Simulation summary

* clean Si(001)-2×1, reaction H2O(g) → OH* + H* (dissociative adsorption) at the two atoms of one dimer (bare Si and bare Si), 2.36 nm² cell: HSE06-D3(BJ)//r²SCAN+rVV10 (remark: not checked against measurements) adsorption energy before reaction (negative if bound) -0.89 eV, reaction energy (from the separated reactants to the product) -2.52 eV
* hydroxylated α-cristobalite SiO₂(101) with 4.9 single silanols per nm², reaction O-H* + Mo(NMe2)4 → O-Mo(NMe2)3* + HNMe2 (first ligand exchange), 1.63 nm² cell: RPBE//r²SCAN+rVV10 (remark: not checked against measurements) adsorption energy before reaction (negative if bound) 0.16 eV, reaction energy (from the separated reactants to the separated products, at the best site found) -0.24 eV